Task: estimate the r²SCAN result for tetragonal BaMg2Zn2 in I4/mmm.
Answer: states at the Fermi level per eV per atom of its element (Ba 5d) 1.23 and states at the Fermi level per eV per atom of its element (Zn 3d) 0.005

Q: What does r²SCAN give for tetragonal Ta3Cr in P4/mmm?
A: The net moment is 0.0 μB per atom.

Task: estimate the r²SCAN result for hexagonal gadolinium trihydride in P-3c1.
Answer: electron density of states mass 0.49 m_e, effective density of conduction states at 300 K 8.7e+18 per cm³, distance to the next conduction band of its spin 0.86 eV, hole mass 0.45 m_e, hole density of states mass 0.46 m_e and effective density of valence states at 300 K 7.8e+18 per cm³

Task: estimate the r²SCAN result for tetragonal YBiO2F2 in P-4m2.
Answer: electrons per atom (filled shells, Y 4d) 1.0, band centre from the valence band top (filled shells, Y 4d) -4.31 eV, electrons per atom (filled shells, Bi 6s) 1.8, band centre from the valence band top (filled shells, Bi 6s) -8.46 eV, electrons per atom (filled shells, Bi 6p) 1.2 and band centre from the valence band top (filled shells, Bi 6p) -4.24 eV

Q: What does r2SCAN shifted to the HSE06 gap give for trigonal Cs3Sm(PO4)2 in P-3m1 (remark: 4f levels left out)?
A: The onset of direct absorption at 1 per μm is 6.64 eV, the computed onset above band gap is 0.20 eV, the onset of direct absorption at 10 per μm is 7.17 eV, the direct absorption at 589 nm is 0.00 per μm and the efficiency of an ideal solar cell 0.5 μm thick by direct absorption is 0.0 %.

Task: estimate the r²SCAN result for monoclinic Y6IrSe3S2 in C2/m.
Answer: field gradient Vzz (S) -0.34 ×10²¹ V/m², field gradient's asymmetry (S) 0.39, quadrupole coupling size (S) 0.571 MHz and highest NQR line (S) 0.293 MHz

Task: estimate the r²SCAN result for trigonal Hf3PtCu2 in P-3m1.
Answer: bulk modulus 148 GPa

Task: estimate the r²SCAN result for tetragonal TiVCu4Al2 in P4/mmm.
Answer: mean Bader charge (Ti) 1.34 e, mean Bader charge (V) 0.94 e, mean Bader charge (Cu) -1.23 e and mean Bader charge (Al) 1.32 e